{"formula": "KRbNa2Cd2Te4", "sg": "C222", "xc": "B1WC", "theoretical band gap [eV]": 1.84}
{"formula": "Ge3Sn3C2", "sg": "#8", "xc": "DFT (r2SCAN)", "theoretical band gap [eV]": 0.00}